Compound & Symmetry & Functional & Bulk modulus [GPa] \\
\hline
Ta-Mo compound Ta₅Mo & C2/m & DFT-HSE06 & 213 \\
ZnCd₂STe₂ & I4̄m2 & DFT-PBEsol & 50 \\
rubidium silver titanium fluoride RbAgTiF₆ & P312 & DFT-PBEsol & 22 \\
Na₂HgSiSe₄ & I4̄2m & PET-OMat-S (machine-learned potential) & 25 \\
calcium zinc phosphide CaZnP & C2/m & DFT-PBEsol & 63 \\
HfRu3B & Pm-3m & DFT-HSE06 & 270 \\
In₂BNAs₂ & Cm & PET-OMat-S (machine-learned potential) & 78 \\
cesium thallium lead chloride CsTlPb₂Cl₆ & R3 & DFT-PBEsol & 21 \\